{"formula": "H on IrSi(011) (b < a < c), Si-terminated and precovered with 10.2 P adatoms/nm²", "case": "supercell area of 1.57 nm²", "xc": "optB88-vdW//rev-vdW-DF2", "remark": "the same calculation in rev-vdW-DF2 missed its lab check on clean surfaces; the surface itself rearranges", "energy of formation from H2(g) [eV]": -0.17, "weakening of adsorption relative to the clean surface (positive if weaker) [eV]": 0.12}
{"formula": "cyclo[CH2CH2CHCHCH] on the Al-terminated D0₂₃-ZrAl3 (110) facet", "xc": "r2SCAN+rVV10//rev-vdW-DF2", "remark": "the same calculation in rev-vdW-DF2 missed its lab check", "formation energy (reference species: CH4(g), H2(g)) [eV]": 4.88}
{"formula": "atomic H coadsorbed with Cp on Ir(111) (Cp preadsorbed at 2.5 per nm²)", "case": "supercell area of 1.61 nm²", "xc": "RPBE//rev-vdW-DF2", "remark": "the same calculation in rev-vdW-DF2 missed its lab check on clean surfaces", "energy of formation from H2(g) [eV]": -0.29}
{"formula": "SiHOC(CH3)(CHC(CH3)(O)) on the (111) surface of platinum", "xc": "r2SCAN+rVV10//rev-vdW-DF2", "remark": "the same calculation in rev-vdW-DF2 missed its lab check", "formation energy relative to CH4(g), H2O(g), SiH4(g) and H2(g) [eV]": 1.93}
{"formula": "SiCl3 adsorbed on Si-terminated NiSi2(111) precovered with 3.5 CH3 per nm²", "case": "1.15 nm² cell", "xc": "RPBE//rev-vdW-DF2", "remark": "the same calculation in rev-vdW-DF2 missed its lab check on clean surfaces", "formation energy referenced to gas-phase HCl, SiH4 and H2 [eV]": -2.06, "weakening of adsorption relative to the clean surface (positive if weaker) [eV]": 0.25}
{"formula": "Hf_Zn defect near the interface between amorphous HfO2 and the amorphous InGaZn4O7 beneath it", "case": "7.0 Å into the amorphous InGaZn4O7 from interface 1, at a site bonded to 4 O, Fermi level at the VBM of amorphous InGaZn4O7, against hcp Hf and hcp Zn", "xc": "r2SCAN", "remark": "one site in one model; not checked against measurements", "formation energy, charge state +2 [eV]": -8.34}
{"formula": "Si vacancy (V_Si) near the SiO2/4H-SiC(11-20) interface", "case": "2.3 Å into the 4H-SiC from interface 1, at a site bonded to 4 C, Fermi level at the VBM of 4H-SiC, against Si", "xc": "r2SCAN", "remark": "one site in one model; the defect moves or rebonds away from this site; not checked against measurements", "formation energy, charge state -1 [eV]": 8.51}
{"formula": "F at an interstitial site in amorphous In-Ga-Zn oxide (In:Ga:Zn = 1:3:2 at. ratio)", "case": "site where it relaxes to a fluoride ion in the -1 charge state, F coordinated to Ga (2.00 Å) and In (2.24 Å), Fermi level at the CBM, relative to ½F2", "xc": "DD-PBE0", "remark": "a learned potential made the glass; not checked against measurements; one site in one model", "formation energy of the defect in the -1 charge state [eV]": -4.12}